{"formula": "monoclinic NaAlSe2", "sg": "C2/c, monoclinic", "case": "+1.6% equibiaxial strain in (001)", "xc": "HSE06", "distance from Al to its farthest first-shell neighbor [Å]": 2.400}
{"formula": "orthorhombic Al3P2As", "sg": "Imm2, orthorhombic", "case": "-1.6% equibiaxial strain in (001)", "xc": "r2SCAN", "distance from Al to its farthest first-shell neighbor [Å]": 2.438, "εzz (z normal to the (001) plane) [%]": 1.525}
{"formula": "orthorhombic Al5P4As", "sg": "Imm2, orthorhombic", "case": "under 8 GPa", "xc": "r2SCAN", "distance from Al to its farthest first-shell neighbor [Å]": 2.383, "volume strain εV [%]": -7.469}
{"formula": "orthorhombic InGa2AlSb4", "sg": "Amm2, orthorhombic", "case": "-3% equibiaxial strain in (100)", "xc": "r2SCAN", "distance from Al to its farthest first-shell neighbor [Å]": 2.692, "εzz (z normal to the (100) plane) [%]": 2.093}
{"formula": "RuAl2", "sg": "Fddd", "case": "+0.5% biaxial strain in the (100) plane", "xc": "r2SCAN", "distance from Al to its farthest first-shell neighbor [Å]": 2.738, "εzz (z normal to the (100) plane) [%]": -0.247}
{"formula": "monoclinic GaAlSSe2", "sg": "Cc, monoclinic", "case": "-1.5% equibiaxial strain in (001)", "xc": "HSE06", "distance from Al to its farthest first-shell neighbor [Å]": 2.430, "εzz (z normal to the (001) plane) [%]": 0.392}
{"formula": "monoclinic InAl3P2Sb2", "sg": "Cm, monoclinic", "case": "+2% equibiaxial strain in (001)", "xc": "HSE06", "distance from Al to its farthest first-shell neighbor [Å]": 2.693, "εzz (z normal to the (001) plane) [%]": -1.584}
{"formula": "monoclinic GaAl5P5As", "sg": "Cm, monoclinic", "case": "under 1 GPa", "xc": "r2SCAN", "distance from Al to its farthest first-shell neighbor [Å]": 2.426, "volume strain εV [%]": -1.111}
{"formula": "Ru2CuAl3", "sg": "Cmmm", "case": "at 5 GPa", "xc": "r2SCAN", "distance from Al to its farthest first-shell neighbor [Å]": 3.028, "volume strain εV [%]": -2.458}
{"formula": "theta-Al2O3", "sg": "C2/m", "case": "+1% biaxial strain in the (001) plane", "xc": "r2SCAN", "distance from Al to its farthest first-shell neighbor [Å]": 2.014, "εzz (z normal to the (001) plane) [%]": -0.473}
{"formula": "orthorhombic Al2PSb", "sg": "Pmc21, orthorhombic", "case": "+1% equibiaxial strain in (001)", "xc": "r2SCAN", "distance from Al to its farthest first-shell neighbor [Å]": 2.683, "εzz (z normal to the (001) plane) [%]": -0.431}
{"formula": "orthorhombic Ga2AlB2N5", "sg": "Imm2, orthorhombic", "case": "under 2 GPa", "xc": "r2SCAN+rVV10", "distance from Al to its farthest first-shell neighbor [Å]": 1.873, "volume strain εV [%]": -0.772}